First-principles data

Q: What does r2SCAN with spin–orbit coupling give for CsHg2F5 (space group Immm)?
A: The spin-splitting energy ΔE (VB) is 0.00 meV, the valence-band spin-splitting constant is 0.00 eV Å, the conduction-band spin splitting is 0.00 meV and the spin-splitting coefficient α_CB is 0.00 eV Å.

Q: What does r2SCAN with spin–orbit coupling give for Ca6As2PCl3 (space group C2/m)?
A: The spin-splitting energy ΔE (VB) is 0.00 meV, the valence-band spin-splitting constant is 0.00 eV Å, the conduction-band spin splitting is 0.00 meV and the spin-splitting coefficient α_CB is 0.00 eV Å.

Task: estimate the r2SCAN with spin–orbit coupling result for Hg2Zn2O2(SeO4)2·H2O (space group Pbcm).
Answer: spin-splitting energy ΔE (VB) 0.00 meV, valence-band spin-splitting constant 0.00 eV Å, conduction-band spin splitting 0.00 meV and spin-splitting coefficient α_CB 0.00 eV Å

Task: estimate the r2SCAN with spin–orbit coupling result for Zn2(TeO3)Cl2 (space group Pccn).
Answer: spin-splitting energy ΔE (VB) 0.00 meV, valence-band spin-splitting constant 0.00 eV Å, conduction-band spin splitting 0.00 meV and spin-splitting coefficient α_CB 0.00 eV Å

Task: estimate the r2SCAN with spin–orbit coupling result for KTl2ZnF5 (space group Immm).
Answer: spin-splitting energy ΔE (VB) 0.00 meV, valence-band spin-splitting constant 0.00 eV Å, conduction-band spin splitting 0.00 meV and spin-splitting coefficient α_CB 0.00 eV Å

Q: What does r2SCAN with spin–orbit coupling give for C7H6N2S (space group P21/m)?
A: The spin-splitting energy ΔE (VB) is 0.00 meV, the valence-band spin-splitting constant is 0.00 eV Å, the conduction-band spin splitting is 0.00 meV and the spin-splitting coefficient α_CB is 0.00 eV Å.

Q: What does r2SCAN with spin–orbit coupling give for LiN3O4·2H2O (space group C2/c)?
A: The spin-splitting energy ΔE (VB) is 0.00 meV, the valence-band spin-splitting constant is 0.00 eV Å, the conduction-band spin splitting is 0.00 meV and the spin-splitting coefficient α_CB is 0.00 eV Å.

Task: estimate the r2SCAN with spin–orbit coupling result for C14H14IN3O2 (space group P-1).
Answer: spin-splitting energy ΔE (VB) 0.00 meV, valence-band spin-splitting constant 0.00 eV Å, conduction-band spin splitting 0.00 meV and spin-splitting coefficient α_CB 0.00 eV Å

Q: What does r2SCAN with spin–orbit coupling give for BaW2O4(PO4)2 (space group P21/c)?
A: The spin-splitting energy ΔE (VB) is 0.00 meV, the valence-band spin-splitting constant is 0.00 eV Å, the conduction-band spin splitting is 0.00 meV and the spin-splitting coefficient α_CB is 0.00 eV Å.

Q: What does r2SCAN with spin–orbit coupling give for LuSc2N3 (space group P-3m1)?
A: The spin-splitting energy ΔE (VB) is 0.00 meV, the valence-band spin-splitting constant is 0.00 eV Å, the conduction-band spin splitting is 0.00 meV and the spin-splitting coefficient α_CB is 0.00 eV Å.

Task: estimate the r2SCAN with spin–orbit coupling result for CsAgSnF6 (space group P312).
Answer: spin-splitting energy ΔE (VB) 5 meV and conduction-band spin splitting 0.00 meV

Task: estimate the r2SCAN with spin–orbit coupling result for KZn2TlSb2 (space group P-3m1).
Answer: spin-splitting energy ΔE (VB) 0.00 meV, valence-band spin-splitting constant 0.00 eV Å, conduction-band spin splitting 0.00 meV and spin-splitting coefficient α_CB 0.00 eV Å

Q: What does r2SCAN with spin–orbit coupling give for Mg2In2Se5 (space group P-3m1)?
A: The spin-splitting energy ΔE (VB) is 0.00 meV, the valence-band spin-splitting constant is 0.00 eV Å, the conduction-band spin splitting is 0.00 meV and the spin-splitting coefficient α_CB is 0.00 eV Å.

Task: estimate the r2SCAN with spin–orbit coupling result for RbLaMgSe3 (space group Cmcm).
Answer: spin-splitting energy ΔE (VB) 0.00 meV, valence-band spin-splitting constant 0.00 eV Å, conduction-band spin splitting 0.00 meV and spin-splitting coefficient α_CB 0.00 eV Å

Q: What does r2SCAN with spin–orbit coupling give for NaGe3AsP2 (space group Pmc21)?
A: The spin-splitting energy ΔE (VB) is 4 meV and the conduction-band spin splitting is 0.00 meV.

Q: What does r2SCAN with spin–orbit coupling give for CuAu-ordered Ga0.5Al0.5N?
A: The spin-splitting energy ΔE (VB) is 0.00 meV and the conduction-band spin splitting is 0.00 meV.